DFT results

With TM, we obtain for Pt5Au in P4/mmm (at 15 GPa) a near-Fermi-level density of states (DOS, window half-width ≈ 0.2 eV) of 1.373 states/eV per atom.

With LDA, we obtain for Zr₂W₃N₅ in #187 a near-Fermi-level density of states (DOS, window half-width ≈ 0.2 eV) of 0.295 states/eV per atom.

Calculations on ordered LiIn₀.₅Ga₀.₅Se₂ in #82 (+3% uniaxial deformation along [001], cell otherwise fixed) with HSE06 yield a calculated electronic band gap of 2.77 eV.

With PBEsol, we obtain for MgScTiCSn in #47 (+1.5% strain applied along the [010] axis) a wavenumber of the lowest-lying optical phonon at the Brillouin zone centre (negative if imaginary) of 124.5 cm⁻¹.

Calculations on Zr₂NiP in #38 with AM05 yield a volume of 16.2 Å³/atom.

With HSE06, we obtain for Al₃B₂P₃As₂ in #160 ((0001)-plane biaxial strain: +0.75%) a calculated direct band gap of 1.314 eV, a strain energy Es of 1.290 meV/atom and a mean in-plane stress σ∥ (positive = tensile) of 1.538 GPa.

Calculations on Rb₂CaMgAs₂ in #115 (same cell size and shape as Rb₂CaMgSb₂) with SOGGA yield a wavenumber of the lowest-lying optical phonon at the Brillouin zone centre (negative if imaginary) of 47.04 cm⁻¹.

With r²SCAN, we obtain for La₄Mg₃Ga in #166 (at 1 gigapascals) a wavenumber of the lowest-lying optical phonon at the Brillouin zone centre (negative if imaginary) of 63.27 cm⁻¹.

With MACE-MPA-0 (machine-learned potential), we obtain for B₃AlPSb₃ in #160 a formation enthalpy of 0.31 eV per atom.

Calculations on Hf₂O in #136 with PBEsol yield a near-Fermi-level density of states (DOS, window half-width ≈ 0.2 eV) of 0.435 states/eV per atom, a ħω_p (directional average) of 4.002 eV, an unscreened plasma energy in the basal plane of 3.955 eV, an ωp ∥ c of 4.093 eV, a direction-averaged ρλ of 14.94 10⁻¹⁶ Ω m² and an in-plane ρλ product of 15.53 10⁻¹⁶ Ω m².

Calculations on PbHg2ZnS4 in Pmm2 with SCAN (remark: doubtful: it includes the strain energy of another functional's geometry) yield a formation enthalpy of -0.43 eV per atom.

Calculations on YSc₃ in #194 with HSE06 yield a near-Fermi-level density of states (DOS, window half-width ≈ 0.2 eV) of 1.577 states/eV per atom.